cubic ZrCo3B (#221), same cell size and shape as ZrRh3B by GAM => calculated band gap Eg 0.00 eV